| crystal | symmetry | case | theory | remark | result |
|---|---|---|---|---|---|
| AgRhTe4 | P2/m, monoclinic | Cd_Ag center, 1 of 4 replaced | DFT-HSE06 | - | density of states within about 0.4 eV of the Fermi level 0.278 states/eV per atom |
| IrSn2 | Fm-3m | Bi substituting for Sn, 1 in 16 | LDA (VWN) | - | density of states within about 0.4 eV of the Fermi level 0.439 states/eV per atom |
| ZrScN2 | R-3m, rhombohedral | As_N center, 1 of 14 replaced | DFT-PBEsol | - | density of states within about 0.4 eV of the Fermi level 0.242 states/eV per atom |
| Mo2WTaS8 | Pm, monoclinic | - | DFT-HSE06 | - | density of states within about 0.4 eV of the Fermi level 0.168 states/eV per atom |
| In4Au3La | P4/mmm, tetragonal | neutral V_In center, supercell size: 32 atoms | DFT-PBEsol | - | density of states within about 0.4 eV of the Fermi level 0.464 states/eV per atom |
| ZnAuLaAs2 | P3m1, trigonal | neutral As_Zn center, supercell size: 45 atoms | DFT-r2SCAN | - | density of states within about 0.4 eV of the Fermi level 0.161 states/eV per atom |
| CuPd2Hf | P4/mmm, tetragonal | neutral V_Cu center, supercell size: 32 atoms | DFT-PBEsol | - | density of states within about 0.4 eV of the Fermi level 0.331 states/eV per atom |
| Ti2NbSi2C5 | P3m1, trigonal | Ge_C center (next to 3 Si and 1 Ti), 1 of 15 replaced | HISS | - | density of states within about 0.4 eV of the Fermi level 0.228 states/eV per atom |
| Al5Ni3PtCo | P4mm, tetragonal | - | r2SCAN+rVV10 | - | density of states within about 0.4 eV of the Fermi level 0.437 states/eV per atom |
| LaYGa2Al2 | P-3m1 | - | DFT-r2SCAN | - | density of states within about 0.4 eV of the Fermi level 0.495 states/eV per atom |
| V5BGe3 | P63/mcm, hexagonal | C_B center, 1 of 4 replaced | DFT (LDA) | - | density of states within about 0.4 eV of the Fermi level 0.797 states/eV per atom |
| Ni12Pd2Ge7 | P-6, hexagonal | neutral V_Pd center (site 1 of 2), supercell size: 42 atoms | vdW-DF3-opt2 | - | density of states within about 0.4 eV of the Fermi level 0.452 states/eV per atom |
| YbAu4 | C2/m | - | DFT-r2SCAN | doubtful: two programs disagree under PBEsol | density of states within about 0.4 eV of the Fermi level 3.075 states/eV per atom |
| GdH3 (gadolinium trihydride) | P-3c1, trigonal | neutral V_H center (12-fold site), supercell size: 24 atoms | SOGGA | - | density of states within about 0.4 eV of the Fermi level 0.144 states/eV per atom; net spin moment of the cell 42.81 μB; largest spin moment on one atom 6.879 μB |
| Ti11Sb5 | C2, monoclinic | neutral B_i center, supercell size: 32 atoms | DFT-r2SCAN | - | density of states within about 0.4 eV of the Fermi level 0.883 states/eV per atom |
| Cu3Pt2 | P4/mmm, tetragonal | Fe_Cu center (site 2 of 4), 8.33% Fe-doped | DFT-PBEsol | - | density of states within about 0.4 eV of the Fermi level 0.648 states/eV per atom; spin polarisation near the Fermi level -3.44 %; net spin moment of the cell 3.99 μB; largest spin moment on one atom 3.190 μB |
| PoSe | P4/mmm, tetragonal | - | WC | - | density of states within about 0.4 eV of the Fermi level 0.692 states/eV per atom |
| Al2GaCu9 | P4/mmm, tetragonal | Si_Al center, 1 of 8 replaced | r2SCAN+SOC | - | density of states within about 0.4 eV of the Fermi level 0.277 states/eV per atom |
| BaPt4B4 | I4/m | C substituting for B, 1 in 12 | DFT-HSE06 | - | density of states within about 0.4 eV of the Fermi level 0.183 states/eV per atom |
| NbHf2C3 | P-3m1, trigonal | Ta_Hf center, 1 of 8 replaced | DFT-HSE06 | - | density of states within about 0.4 eV of the Fermi level 0.195 states/eV per atom |
| GaMnGe | P4/nmm, tetragonal | Sc_Ge center, 1 of 8 replaced | DFT-r2SCAN | - | density of states within about 0.4 eV of the Fermi level 0.486 states/eV per atom; spin polarisation near the Fermi level -21.98 %; net spin moment of the cell 25.19 μB; largest spin moment on one atom 3.430 μB |
| Co5Mn3 | Pmm2, orthorhombic | - | rev-vdW-DF2 | doubtful | density of states within about 0.4 eV of the Fermi level 1.282 states/eV per atom; spin polarisation near the Fermi level -2.32 %; largest spin moment on one atom 1.432 μB |
| Sc4AsPSe2 | P2/m | - | OFR2 | - | density of states within about 0.4 eV of the Fermi level 0.413 states/eV per atom |
| Ni7RhYMg3 | R3m, rhombohedral | - | DFT-HSE06 | - | density of states within about 0.4 eV of the Fermi level 0.608 states/eV per atom |